According to r2SCAN, Pt2Ni (Pnma) has a site magnetic moment (max.) of 1.10 μB, a saturation magnetisation μ_0M_s of 0.45 T, an abs(P(EF)) of 37 % and an energetic preference for ferromagnetism over the lowest-lying alternative ordering of 31 meV per magnetic atom. At the r2SCAN level, G-phase Al12Mn shows a site magnetic moment (max.) of 2.09 μB, a saturation magnetisation μ_0M_s of 0.00 T, an abs(P(EF)) of 0.00 % and an energetic preference for ferromagnetism over the lowest-lying alternative ordering of -97 meV per magnetic atom. At the r2SCAN+U level, RuCoSrO5 (C2/c) shows a site magnetic moment (max.) of 2.75 μB, a saturation magnetisation μ_0M_s of 0.11 T and an energetic preference for ferromagnetism over the lowest-lying alternative ordering of -209 meV per magnetic atom. According to HSE06, AgTiF6 (P-1) (remark: the magnetic order is undecided) has a site magnetic moment (max.) of 0.68 μB and a saturation magnetisation μ_0M_s of 0.00 T. At the r2SCAN level, CrNi2Se4 (C2/m) shows a site magnetic moment (max.) of 2.78 μB, a saturation magnetisation μ_0M_s of 0.00 T and an abs(P(EF)) of 0.00 %. At the r2SCAN level, Pd4Fe3 (C2/m) shows a site magnetic moment (max.) of 3.29 μB, a saturation magnetisation μ_0M_s of 1.26 T, an abs(P(EF)) of 55 % and an energetic preference for ferromagnetism over the lowest-lying alternative ordering of 20 meV per magnetic atom. According to r2SCAN, Y3CrO6 (R-3) (remark: the magnetic order is undecided) has a site magnetic moment (max.) of 2.49 μB, a saturation magnetisation μ_0M_s of 0.00 T and an energetic preference for ferromagnetism over the lowest-lying alternative ordering of 0.0 meV per magnetic atom. According to r2SCAN, Al3Fe11La6 (I4cm) has a site magnetic moment (max.) of 2.93 μB, a saturation magnetisation μ_0M_s of 0.00 T, an abs(P(EF)) of 0.00 % and an energetic preference for ferromagnetism over the lowest-lying alternative ordering of -5 meV per magnetic atom. According to r2SCAN, Sc3Se (Cmcm) (remark: the magnetic order is undecided) has a site magnetic moment (max.) of 0.19 μB, a saturation magnetisation μ_0M_s of 0.00 T, an abs(P(EF)) of 0.00 % and an energetic preference for ferromagnetism over the lowest-lying alternative ordering of -1 meV per magnetic atom. At the r2SCAN level, GaY3Li (Cmcm) shows a site magnetic moment (max.) of 0.27 μB, a saturation magnetisation μ_0M_s of 0.00 T, an abs(P(EF)) of 0.00 % and an energetic preference for ferromagnetism over the lowest-lying alternative ordering of -35 meV per magnetic atom. According to r2SCAN, Mg3NiO4 (Pm-3m) has a site magnetic moment (max.) of 1.55 μB, a saturation magnetisation μ_0M_s of 0.00 T and an energetic preference for ferromagnetism over the lowest-lying alternative ordering of -212 meV per magnetic atom. At the r2SCAN level, BiPm6O12 (R-3) (remark: 4f moments left out) shows a site magnetic moment (max.) of 0.17 μB, a saturation magnetisation μ_0M_s of 0.04 T, an abs(P(EF)) of 100 % and an energetic preference for ferromagnetism over the lowest-lying alternative ordering of 15 meV per magnetic atom.